a-InGaZnO₄ (cooling rate 3 K/ps), Ga atom (bonded to 4 O at 1.80 to 1.94 Å), defect-free quenched configuration #2 by r2SCAN (remark: such values missed their lab check; a learned potential made the glass) -> ⁷¹Ga QCC (C_Q) 18.7 MHz, asymmetry parameter η of the electric field gradient tensor 0.45